Task: estimate the PET-OMat-S (machine-learned potential) result for Heusler TiPd2Sn (Fm-3m).
Answer: lowest optical phonon at the zone centre (negative if imaginary) 83.72 cm⁻¹

Task: estimate the r2SCAN+rVV10 result for Ta2IrCo3 (R-3m).
Answer: magnetic moment 0.77 μB/atom

Q: What does PBEsol0 give for In4As3Sb (R3m) (biaxially strained by -1.5% in the (0001) plane, cell otherwise fixed)?
A: The calculated band gap is 0.31 eV.

Q: What does DFT (PBEsol) give for SnSi5 (I-4m2)?
A: The elastic Debye temperature is 464.3 K.